DFT results

compound; system; method; remark; result
Cu at the coincidence interface of Rh(111) with TiN(001); one solute atom per 1.00 nm², matched at 16:11 surface cells, rotated by 4.3°, TiN strained by 2.4% and -0.8%; r2SCAN; "not checked against measurements; an idealized interface, with no sites tried inside the TiN; the host has moments that may be an artifact; may not be fully relaxed"; fracture-surface segregation energy of a solute from a substitutional site in bulk Rh to the TiN fracture surface, negative if bound 1.90 eV
chromium at the coincidence-lattice interface of rhodium (111) with the (0001) face of β-phase Si3N4; A = 1.56 nm² per solute, coincidence lattice of 25:3 surface meshes, azimuthal rotation 30°, Si3N4 strained by 2% and 2%; r2SCAN; "not checked against measurements; an idealized interface, with no sites tried inside the Si3N4; the host has moments that may be an artifact; the fracture surfaces are metastable; includes a transfer of charge that parted faces wouldn't have"; fracture-surface segregation energy of a solute from a substitutional site in bulk Rh to the Si3N4 fracture surface, negative if bound 0.32 eV
Rh (fcc) sigma-3 (111)[1-10] symmetric tilt grain boundary containing Mo; A = 0.75 nm² per solute; r2SCAN; "not checked against measurements; the host has moments that may be an artifact"; free-surface segregation energy, ΔE_seg^FS, relative to substitutional solute in bulk Rh, for the lowest-energy site on either fracture surface (negative = segregation favored) -0.34 eV